At the DD-PBE0 level, Y substituting for Hf at the (110) twin boundary in monoclinic HfO2 (charge -1, one solute atom per 1.15 nm²) (remark: not checked against measurements; no finite-size charge correction) shows a solute segregation energy to the energetically preferred site from a substitutional site in bulk HfO$_2$ (negative if bound) of -0.44 eV.